Calculated properties

ZrC on a Si(001) substrate
functional: DFT-r2SCAN
areal energy density of the interface: 1.20 J/m^2

YNi on a SiGe(110) substrate
functional: DFT-r2SCAN
areal energy density of the interface: -1.04 J/m^2

tetragonal Mn3Ga(001)/B3 AlSb(100) interface
functional: r2SCAN+rVV10
remark: this method failed a lab check: work of separation
interfacial work of separation: 1.94 J/m^2

Hf2Si on a Si(111) substrate, with segregated F
functional: r2SCAN with HSE06 band edges
remark: this method failed its lab check
Schottky barrier to the conduction band: 0.47 eV
Schottky barrier to the valence band: 0.65 eV

cubic ScB12(100)/tetragonal Ba4As2O(001) interface
functional: r2SCAN+rVV10
remark: this method failed a lab check: work of separation
interfacial work of separation: 1.65 J/m^2

LaSi on a Si(001) substrate, with segregated Ti
functional: r2SCAN with HSE06 band edges
remark: this method failed its lab check
Schottky barrier to the conduction band: 0.25 eV
Schottky barrier to the valence band: 0.87 eV

I4/mmm Li2CN2(101) on P-1 HfZrO4(101) [baddeleyite (-101)]
functional: r2SCAN+rVV10
interfacial work of separation: 1.20 J/m^2
shortest interatomic distance across the interface: 1.79 Å
interface dipole potential step ΔV: -1.22 eV

orthorhombic ScAlO3(100)/tetragonal AlGaAs2(100) [zincblende (110)] interface
functional: r2SCAN+rVV10
interfacial work of separation: 0.78 J/m^2
shortest interatomic distance across the interface: 1.81 Å
interface dipole potential step ΔV: -1.26 eV

Zr2Ni on a 4H-SiC(000-1) substrate
functional: DFT-r2SCAN
areal energy density of the interface: 0.26 J/m^2

R-3m PdCoO2(01-12) on Cmce KO(110)
functional: r2SCAN+rVV10 with HSE06 band edges
remark: this method failed a lab check: a barrier's change between two metals on one substrate
Schottky barrier to the conduction band: 2.88 eV
Schottky barrier to the valence band: 1.36 eV

monoclinic HfZrO4(001)/cubic TaC(100) interface
functional: r2SCAN+rVV10
remark: this method missed its lab check
out-of-plane high-frequency dielectric constant of the film: 4.79

BiOBr/In2Se3-oct heterobilayer
functional: r2SCAN+rVV10
interlayer binding energy per unit area: 11.45 meV/Å^2
van der Waals gap: 3.456 Å
potential step due to the interface dipole: -0.072 eV

InAsSb (Sb content 6.25%)–GaSb heterointerface, strained to GaSb (001)
functional: HSE06+SOC
conduction band discontinuity ΔEc (positive if higher in the second layer): 0.876 eV
valence band discontinuity ΔEv (positive if higher in the first layer): -0.495 eV
calculated bandgap of the first layer: 0.208 eV
calculated bandgap of the second layer: 0.589 eV

P-3m1 ZrTe2(0001) on P4mm BaTiO3(100)
functional: r2SCAN+rVV10
remark: this method failed a lab check: work of separation
interfacial work of separation: 0.42 J/m^2

film of tetragonal Ta2Ni(101) on monoclinic La2SiO5(10-1)
functional: r2SCAN+rVV10 with HSE06 band edges
remark: this method failed a lab check: a barrier's change between two metals on one substrate
Schottky barrier to the conduction band: 1.92 eV
Schottky barrier to the valence band: 4.32 eV

WS2 on MoTe2
functional: r2SCAN+rVV10 with HSE06 band edges
conduction band discontinuity ΔEc (positive if higher in the top layer): -0.062 eV

film of A15 Nb3Au(100) on ferroelectric orthorhombic HfO2(100)
functional: r2SCAN+rVV10 with HSE06 band edges
remark: this method failed a lab check: a barrier's change between two metals on one substrate
Schottky barrier to the conduction band: 1.25 eV
Schottky barrier to the valence band: 4.79 eV

R-3m Bi2Se3(0001) on I4/mmm Ba2ZrS4(001)
functional: r2SCAN+rVV10
interfacial work of separation: 0.36 J/m^2
shortest interatomic distance across the interface: 3.40 Å
interface dipole potential step ΔV: 0.51 eV

P-3m1 Sb2Te(0001) on R-3 CaPtF6(01-12)
functional: r2SCAN+rVV10
shortest interatomic distance across the interface: 2.85 Å
interface dipole potential step ΔV: -0.52 eV

Mo(110) on TiO2(001) (anatase type)
functional: r2SCAN+rVV10 with HSE06 band edges
Schottky barrier to the conduction band: 0.10 eV

tetragonal NbRu(101)/rhombohedral KLaO2(10-14) interface
functional: r2SCAN+rVV10
shortest interatomic distance across the interface: 1.92 Å
interface dipole potential step ΔV: 3.40 eV

cubic BaF2(110)/orthorhombic BaCl2(100)
functional: r2SCAN+rVV10 with HSE06 band edges
valence band discontinuity ΔEv (positive if higher in the film): -2.06 eV
conduction band discontinuity ΔEc (positive if higher in the film): 0.52 eV

WS2 monolayer in contact with ZrSiTe
functional: r2SCAN+rVV10 with HSE06 band edges
remark: this method failed a lab check: a barrier's change between two contacts, against spectra
Schottky barrier to the conduction band: 1.109 eV
Schottky barrier to the valence band: 0.958 eV

Pm-3m BaSnO3(100) on F-43m ScPtSb(100)
functional: r2SCAN+rVV10 with HSE06 band edges
valence band discontinuity ΔEv (positive if higher in the film): -3.06 eV
conduction band discontinuity ΔEc (positive if higher in the film): -1.25 eV